First-principles data

compound & symmetry & case & theory & result \\
\hline
HfSi & #63 & - & WC & mean density of states in a window of roughly ±0.4 eV centred on E_F 0.369 states/eV per atom \\
Sn2Cu5Te7 & #5 & [001] axis strained uniaxially by -3% & DFT-PBEsol & mean density of states in a window of roughly ±0.4 eV centred on E_F 0.266 states/eV per atom; strain-induced change in total energy 3.038 meV/atom; uniaxial normal stress (compression negative) -1.201 GPa \\